DFT results

Task: estimate the r²SCAN+rVV10 result for a sheet of SnSSe (space group Cm) (1 layer) (remark: doubtful: it includes the strain energy of another functional's geometry).
Answer: E_form -0.5 eV atom⁻¹

Task: estimate the PET-OMat-S+D3(BJ) (machine-learned potential) result for a two-dimensional structure of Mg2CaCl6 (space group C2/m, monoclinic) (1-layer slab).
Answer: E_form -2.3 eV atom⁻¹

Task: estimate the SevenNet-0+D3(BJ) (machine-learned potential) result for ordered Sn0.5Si0.5O2 (space group I41/a, tetragonal).
Answer: E_form -2.2 eV atom⁻¹

Q: What does PBEsol give for RuCoZnGe (space group F-43m, cubic)?
A: The E_form is -0.2 eV atom⁻¹.

Task: estimate the vdW-DF-C09 result for Hf3N4 (space group Fd-3m, cubic) (remark: doubtful: it includes the strain energy of another functional's geometry).
Answer: E_form -2.1 eV atom⁻¹

Task: estimate the r2SCAN result for wulfenite (PbMoO4) (space group I41/a, tetragonal) (remark: doubtful: it includes the strain energy of another functional's geometry).
Answer: E_form -2.1 eV atom⁻¹
When PbMoO4 (I41/a) is measured, the formation enthalpy is -1051.9 kJ/mol (wulfenite, 298.15 K).

Task: estimate the r2SCAN result for Ga3Al2AsSb4 (space group Imm2, orthorhombic).
Answer: E_form -0.3 eV atom⁻¹

Q: What does PET-OMAD-S (machine-learned potential) give for wurtzite InAs (space group P63mc, hexagonal)?
A: The E_form is -0.2 eV atom⁻¹.
When InAs (F-43m) is measured, the formation enthalpy is -58.6 kJ/mol, or -0.304 eV/atom (298 K).